DFT results

formula & space group & case & theory & remark & result \\
\hline
Ge$_2$SiN$_4$ & R3m & C on the N site (site 4 of 4), 12.5% C & PBE+D3(BJ) & doubtful & total magnetization of the cell 0.267 μB; largest local magnetic moment (spin contribution) 0.074 μB \\
SnGe$_3$Si$_8$ & P3m1 & neutral Li in an interstitial position, 36-atom cell & r2SCAN & doubtful & total magnetization of the cell 0.371 μB; largest local magnetic moment (spin contribution) 0.009 μB \\
Pb3BrI5 & P3m1 & Te substituting for I (site 1 of 5), 1 in 20 & optB88-vdW & - & total magnetization of the cell 1 μB; largest local magnetic moment (spin contribution) 0.251 μB \\
Al$_2$AsSb & R3m & neutral As vacancy defect, 28-atom cell & PBE & doubtful: the moment doesn't fit the electron count, so bands are partly filled on this k-mesh & total magnetization of the cell 0.528 μB; largest local magnetic moment (spin contribution) 0.031 μB \\
Mg$_5$ZnO$_6$ & P2/m & Cu on the Zn site, 1 in 4 & revPBE+D3(BJ) & - & total magnetization of the cell 1 μB; largest local magnetic moment (spin contribution) 0.758 μB \\
ScAlN$_2$ & R$\bar{3}$m & neutral Al vacancy defect, 28-atom cell & RPBE & doubtful & total magnetization of the cell 0.185 μB; largest local magnetic moment (spin contribution) 0.031 μB \\
GaAlB$_4$N$_6$ & Cm & neutral N vacancy defect (site 4 of 6), 36-atom cell & r2SCAN+D3(BJ)-ATM & - & total magnetization of the cell 1 μB; largest local magnetic moment (spin contribution) 0.119 μB \\
ilmenite-type ZnSnO$_3$ & R$\bar{3}$ & In on the Sn site, 1 in 8 & PBE & - & total magnetization of the cell 0.999 μB; largest local magnetic moment (spin contribution) 0.076 μB \\
Li$_2$TaNbO$_6$ & R3 & neutral F in an interstitial position, 40-atom cell & PBE & - & total magnetization of the cell 1 μB; largest local magnetic moment (spin contribution) 0.150 μB \\
ScInSi$_2$O$_7$ & C2 & Ga on the Si site, 1 in 6 & PBEsol & - & total magnetization of the cell 1 μB; largest local magnetic moment (spin contribution) 0.289 μB \\
Sc5InN6 & Cmmm & neutral Sc vacancy (site 3 of 3), 24-atom cell & r2SCAN & doubtful: the moment doesn't fit the electron count, so bands are partly filled on this k-mesh & total magnetization of the cell 1.725 μB; largest local magnetic moment (spin contribution) 0.246 μB \\
GeSb$_2$Se$_4$ & - & As on the Se site (next to 3 Ge) in a sheet, 1 in 16 & r2SCAN & doubtful: the moment doesn't fit the electron count, so bands are partly filled on this k-mesh & total magnetization of the cell 0.778 μB; largest local magnetic moment (spin contribution) 0.119 μB \\
ZnGeCSe & I2$_1$2$_1$2$_1$ & Li on the Zn site, 12.5% Li & PBEsol & - & total magnetization of the cell 0.926 μB; largest local magnetic moment (spin contribution) 0.108 μB \\
InAlPAs & R3m & neutral As interstitial, under -1.5% of biaxial strain in the (0001) plane (on the ordered crystal's own axes), 28-atom cell & PBEsol & doubtful: the moment doesn't fit the electron count, so bands are partly filled on this k-mesh & total magnetization of the cell 0.705 μB; largest local magnetic moment (spin contribution) 0.116 μB \\
Na$_3$CuO$_2$ & R$\bar{3}$c & Pt on the Cu site, 1 in 4 & PBE & - & total magnetization of the cell 1 μB; largest local magnetic moment (spin contribution) 0.535 μB \\
Ti$_6$AgAu & Fm$\bar{3}$m & neutral Ti vacancy defect, 32-atom cell & r2SCAN & doubtful & total magnetization of the cell 26.48 μB \\
LiAsF$_6$ & R$\bar{3}$ & Si on the As site, 1 in 4 & SCAN & - & total magnetization of the cell 1 μB; largest local magnetic moment (spin contribution) 0.154 μB \\
Al$_6$P$_5$As & P3m1 & neutral Al vacancy defect (site 1 of 6), 48-atom cell & vdW-DF-C09 & doubtful: the moment doesn't fit the electron count, so bands are partly filled on this k-mesh & total magnetization of the cell 1.203 μB; largest local magnetic moment (spin contribution) 0.410 μB \\
antifluorite Li$_2$S & - & Cl on the S site, 5% Cl & revTPSS & doubtful & total magnetization of the cell 0.001 μB; largest local magnetic moment (spin contribution) 0.000 μB \\
SbFeO$_3$ & R3c & Pb on the Sb site, 1 in 6 & PBEsol & doubtful & total magnetization of the cell 0.124 μB; largest local magnetic moment (spin contribution) 3.630 μB \\
Sc$_2$YInO$_6$ & R3 & neutral interstitial In, 40-atom cell & r2SCAN & - & total magnetization of the cell 1 μB; largest local magnetic moment (spin contribution) 0.081 μB \\
wurtzite ZnS & - & Br on the S site, under -0.5% of biaxial strain in the (0001) plane, 25% Br & PBE & doubtful & total magnetization of the cell 0.105 μB; largest local magnetic moment (spin contribution) 0.030 μB \\
ZrHfO4 & I-4m2 & neutral Hf vacancy, 30-atom cell & LDA & - & total magnetization of the cell 4 μB; largest local magnetic moment (spin contribution) 0.630 μB \\
C14 TaCo$_2$ & P6$_3$/mmc & Fe on the Co site (site 2 of 2), 4.17% Fe & PBEsol & doubtful & total magnetization of the cell 4.378 μB \\
KMgP & P4/nmm & neutral interstitial P, 24-atom cell & r2SCAN & doubtful & total magnetization of the cell 0.111 μB; largest local magnetic moment (spin contribution) 0.015 μB \\
SnSi$_4$C$_5$ & Cm & neutral C vacancy defect (site 3 of 5), 30-atom cell & LDA & doubtful & total magnetization of the cell 0.312 μB; largest local magnetic moment (spin contribution) 0.050 μB \\
HfTi$_3$O$_8$ & P2 & neutral Ti vacancy defect (site 2 of 3), 24-atom cell & HSE06 & doubtful & total magnetization of the cell 4 μB; largest local magnetic moment (spin contribution) 0.724 μB \\
SnSi$_3$C$_4$ & P$\bar{4}$3m & neutral Sn vacancy defect, 64-atom cell & LDA & - & total magnetization of the cell 2 μB; largest local magnetic moment (spin contribution) 0.240 μB \\
RbAu & Pm-3m & Pt substituting for Au, 25% Pt & LDA & doubtful & total magnetization of the cell 0.408 μB; largest local magnetic moment (spin contribution) 0.311 μB \\
Ge$_3$N$_4$ & I$\bar{4}$3d & neutral N vacancy defect, 28-atom cell & PBEsol+D3(BJ) & - & total magnetization of the cell 0.926 μB; largest local magnetic moment (spin contribution) 0.204 μB \\
ScIn$_2$GaO$_6$ & R3 & Pb on the Ga site, 1 in 4 & revPBE & - & total magnetization of the cell 0.926 μB; largest local magnetic moment (spin contribution) 0.219 μB \\
Sc7AlN8 & Cmmm & neutral Sc vacancy (site 1 of 3), 32-atom cell & PBE & doubtful: the moment doesn't fit the electron count, so bands are partly filled on this k-mesh & total magnetization of the cell 0.530 μB; largest local magnetic moment (spin contribution) 0.110 μB \\